Simulation summary

* TaNbMoP3 [Cm], (0 1 0) facet, film thickness 9.8 Å: PET-OMat-S (machine-learned potential) specific surface energy 2.28 J/m2
* FeCoNi2 [P-3m1], (11-20) surface, 6.2 Å film: MEAM (force field) specific surface energy 2.07 J/m2
* TiAgCuAl [P4mm], (1 1 0) facet, film thickness 8.0 Å: TM (remark: doubtful: it includes the strain energy of another functional's geometry) specific surface energy 1.88 J/m2
* Ta2Ru3Al [P4/mmm], (1 1 0) facet, film thickness 8.8 Å: hybrid DFT (HSE06) (remark: doubtful: it includes the strain energy of another functional's geometry) specific surface energy 2.32 J/m2
* CaY8 [I4/mmm], (1 1 0) facet, film thickness 22.6 Å: r2SCAN+SOC (remark: doubtful: it includes the strain energy of another functional's geometry) specific surface energy 1.08 J/m2
* Y3CBi [P63/mmc], (10-10) surface, 17.5 Å film: DFT (r2SCAN) specific surface energy 0.54 J/m2
* Mo3CoNi2Si3 [Imm2], (1 0 0) facet, film thickness 3.7 Å: r2SCAN+rVV10 specific surface energy 2.07 J/m2
* RhCoCuAl3 [Amm2], (0 1 0) facet, film thickness 4.1 Å: DFT (r2SCAN) specific surface energy 1.78 J/m2
* ScRhPtIn [I-4m2], (1 0 0) facet, film thickness 10.7 Å: HSE12s (remark: doubtful: it includes the strain energy of another functional's geometry) specific surface energy 1.61 J/m2
* LuCuO2 [R-3m], (11-20) facet, film thickness 5.1 Å: AM05 (remark: doubtful: it includes the strain energy of another functional's geometry) specific surface energy 1.25 J/m2
* Sn5Se5S [C2/m], (0 1 0) facet, film thickness 8.7 Å: PET-OMAD-S (machine-learned potential) specific surface energy 0.27 J/m2
* MoNi4 [I4/m], (1 0 0) facet, film thickness 11.3 Å: hybrid DFT (HSE06) (remark: doubtful: it includes the strain energy of another functional's geometry) specific surface energy 2.93 J/m2